tetragonal Pt19AuHg4P4 in No. 139
functional: r2SCAN
lattice parameter a: 7.893 angstrom
unit cell dimension c: 14.37 angstrom